Simulation summary

## SbAsP2Se6 [Cm]
vdW-DF-cx results
crystal density: 5.30 g cm⁻³
energy above the convex hull of competing phases: 21 meV atom⁻¹